Simulation summary

Within TASK on r²SCAN geometries, crystalline GaAs (F-43m) containing 6.25 Hf_Ga impurities per hundred Ga sites (1.4×10²¹ cm⁻³) (periodically repeated neutral dopants, lattice constants fixed at the undoped r2SCAN values, no SOC) (remark: not checked against measurements) is found to have a band velocity relative to the undoped band's (corrected for the array's band folding, conduction band, at the level that one electron per dopant would reach) of 0.86, a spectral weight kept by the unfolded band (conduction band, at the level that one electron per dopant would reach) of 63 %, a share of the band on Hf (conduction band, at the level that one electron per dopant would reach) of 14 % and a share of the band on the replaced atom before doping (conduction band, at the level that one electron per dopant would reach) of 3.7 %. Within HSE06 on r²SCAN geometries, In2O3 in the Ia-3 structure with 2.08% substitution of O by S (9.5×10²⁰ cm⁻³) (periodically repeated neutral dopants, lattice constants fixed at the undoped r2SCAN values, no SOC) (remark: not checked against measurements) is found to have a band velocity relative to the undoped band's (corrected for the array's band folding, conduction band, at the level that one electron per dopant would reach) of 1, a spectral weight kept by the unfolded band (conduction band, at the level that one electron per dopant would reach) of 97 %, a share of the band on S (conduction band, at the level that one electron per dopant would reach) of 1.3 % and a share of the band on the replaced atom before doping (conduction band, at the level that one electron per dopant would reach) of 1.0 %. Within r2SCAN meta-GGA, 3C-SiC (space group F-43m) doped with 3.0×10²¹ cm⁻³ Mg occupying 6.25% of the C sites (neutral dopants in a periodic supercell, lattice constants fixed at the undoped r2SCAN values, 3m site symmetry, without SOC) (remark: not checked against measurements; another form is close in energy, and other methods may prefer it) is found to have a band velocity relative to the undoped band's (corrected for the array's band folding, valence band, at the level that one hole per dopant would reach) of 0.99, a spectral weight kept by the unfolded band (valence band, at the level that one hole per dopant would reach) of 56 %, a share of the band on Mg (valence band, at the level that one hole per dopant would reach) of 0.4 % and a share of the band on the replaced atom before doping (valence band, at the level that one hole per dopant would reach) of 4.5 %. Within LAK on r²SCAN geometries, ZnSe (F-43m) with I on 6.25% of the Se sites (1.4×10²¹ cm⁻³) (periodic array of neutral dopants, at the undoped r2SCAN lattice, no spin-orbit coupling) (remark: not checked against measurements) is found to have a band velocity relative to the undoped band's (corrected for the array's band folding, at the Fermi surface) of 1, a spectral weight kept by the unfolded band (at the Fermi surface) of 94 %, a share of the band on I (at the Fermi surface) of 2.3 % and a share of the band on the replaced atom before doping (at the Fermi surface) of 2.7 %. 2H-WSe2 (P63/mmc) with Te on 6.25% of the Se sites (2.0×10²¹ cm⁻³) (bulk layered crystal, periodic array of neutral dopants, at the undoped r2SCAN+rVV10 lattice, no spin-orbit coupling) was studied in r²SCAN on r²SCAN+rVV10 geometries (remark: not checked against measurements), where its band velocity relative to the undoped band's (corrected for the array's band folding, conduction band, at the level that one electron per dopant would reach) equals 1.07, its spectral weight kept by the unfolded band (conduction band, at the level that one electron per dopant would reach) equals 96 %, its share of the band on Te (conduction band, at the level that one electron per dopant would reach) equals 3.5 % and its share of the band on the replaced atom before doping (conduction band, at the level that one electron per dopant would reach) equals 2.3 %. Within TASK on r²SCAN geometries, rutile GeO2 (P42/mnm) with Si on 6.25% of the Ge sites (2.2×10²¹ cm⁻³) (periodic array of neutral dopants, at the undoped r2SCAN lattice, no spin-orbit coupling) (remark: not checked against measurements) is found to have a band velocity relative to the undoped band's (corrected for the array's band folding, conduction band, at the level that one electron per dopant would reach) of 0.99, a spectral weight kept by the unfolded band (conduction band, at the level that one electron per dopant would reach) of 97 %, a share of the band on Si (conduction band, at the level that one electron per dopant would reach) of 0.8 % and a share of the band on the replaced atom before doping (conduction band, at the level that one electron per dopant would reach) of 3.5 %. Within TASK on r²SCAN geometries, AlAs (F-43m) with Te on 3.12% of the As sites (6.8×10²⁰ cm⁻³) (periodic array of neutral dopants, at the undoped r2SCAN lattice, no spin-orbit coupling) (remark: not checked against measurements) is found to have a band velocity relative to the undoped band's (corrected for the array's band folding, at the Fermi surface) of 1.02, a spectral weight kept by the unfolded band (at the Fermi surface) of 91 %, a share of the band on Te (at the Fermi surface) of 3.4 % and a share of the band on the replaced atom before doping (at the Fermi surface) of 1.4 %. the monoclinic β polymorph of Ga2O3 (C2/m) with Ga-site Bi doping (site fraction 8.33%, dopant density 3.2×10²¹/cm³) (periodic neutral impurity centers, 6 O in the first coordination shell, pristine r2SCAN lattice vectors, non-SOC calculation) was studied in HSE06 on r²SCAN geometries (remark: not checked against measurements), where its band velocity relative to the undoped band's (corrected for the array's band folding, conduction band, at the level that one electron per dopant would reach) equals 0.83, its spectral weight kept by the unfolded band (conduction band, at the level that one electron per dopant would reach) equals 65 %, its share of the band on Bi (conduction band, at the level that one electron per dopant would reach) equals 9.7 % and its share of the band on the replaced atom before doping (conduction band, at the level that one electron per dopant would reach) equals 4.1 %. In2O3 in the Ia-3 structure with 1.56% substitution of In by Pb (4.8×10²⁰ cm⁻³) (periodic neutral impurity centers of point group 2, first coordination shell of 6 O, pristine r2SCAN lattice vectors, non-SOC calculation) was studied in r2SCAN meta-GGA (remark: not checked against measurements; another form is close in energy, and other methods may prefer it; the mass is rough, as the band is strongly mixed), where its band velocity relative to the undoped band's (corrected for the array's band folding, at the Fermi surface) equals 0.77. 3C-SiC (space group F-43m) doped with 1.5×10²¹ cm⁻³ S occupying 3.12% of the C sites (periodically repeated neutral dopants, lattice constants fixed at the undoped r2SCAN values, no SOC) was studied in HSE06 on r²SCAN geometries (remark: not checked against measurements; the mass is rough, as the band is strongly mixed), where its band velocity relative to the undoped band's (corrected for the array's band folding, at the Fermi surface) equals 1.04. rhombohedral InGaZnO4 (R3m) with Se substituting for 11.1% of the Ga (1.4×10²¹ dopants per cm³) (ordered uncharged dopants of point symmetry m, crystal with separate gallium and zinc layers, r2SCAN-optimized lattice of the undoped material, spin-orbit effects ignored) was studied in LAK on r²SCAN geometries (remark: not checked against measurements; another form is close in energy, and other methods may prefer it), where its band velocity relative to the undoped band's (corrected for the array's band folding, conduction band, at the level that one electron per dopant would reach) equals 0.95, its spectral weight kept by the unfolded band (conduction band, at the level that one electron per dopant would reach) equals 85 %, its share of the band on Se (conduction band, at the level that one electron per dopant would reach) equals 2.5 % and its share of the band on the replaced atom before doping (conduction band, at the level that one electron per dopant would reach) equals 1.9 %.